When cubic Au(111) grown on hexagonal MgTe(10-10) is calculated with r2SCAN+rVV10 (remark: this method failed a lab check: work of separation), the work of separation is 0.969 J/m².
When cubic MgAl₂O₄(110) grown on cubic Ge(110) is calculated with r2SCAN+rVV10, the work of separation is 1.10 J/m², the shortest distance across is 1.94 Å and the interface dipole is -1.36 eV.
When hexagonal Li₃N(10-10) grown on hexagonal Mg₃BN₃(10-10) is calculated with r2SCAN+rVV10, the work of separation is 1.16 J/m², the shortest distance across is 1.96 Å and the interface dipole is -0.291 eV.
We ran r2SCAN+rVV10 on Fm-3m Al(111) on F-43m InAs(110) (remark: this method failed a lab check: work of separation) and found that its work of separation is 0.837 J/m².
We ran r2SCAN+rVV10 on P-62m Pd2Si(11-21) on F-43m InAs(110) (remark: this method failed a lab check: work of separation) and found that its work of separation is 1.27 J/m².
We ran r2SCAN+rVV10 on Fm-3m ErAs(100) on I41/amd ScVO4(110) (remark: this method failed a lab check: work of separation) and found that its work of separation is 0.866 J/m².
We ran r2SCAN+rVV10 on cubic YRh₂(110) grown on cubic GeTe(110) (remark: this method failed a lab check: work of separation) and found that its work of separation is 2.55 J/m².
When tetragonal MoO₂(100) grown on orthorhombic BaTiO₃(100) is calculated with r2SCAN+rVV10 (remark: this method failed a lab check: work of separation), the work of separation is 0.546 J/m².